According to optB88-vdW, SrMgPt₂Sn (I4̄m2) has an E_f of -0.88 eV/atom.
At the optB88-vdW level, InSe (C2/m) (+1.5% isotropic strain within the (100) plane) (remark: doubtful: it relaxed to a cell whose proportions differ from the given one's by over 8%) shows an average volume per atom of 28.1 A^3/atom.